Computed values

- amorphous InGaZnO4 of low density (5.53 g/cm³), O atom (bonded to 2 Ga and 1 Zn; 3.96 Å from the defect) at interstitial H (charge -1; as H on metal; nearest metals Zn at 1.6 Å, In at 2.0 Å, Zn at 3.2 Å, Zn at 3.3 Å and In at 3.7 Å): DFT (r2SCAN) (remark: such values missed their lab check; a learned potential made the glass; usually not the lowest form at this charge) ¹⁷O QCC (C_Q) 4.15 MHz, η_Q 0.79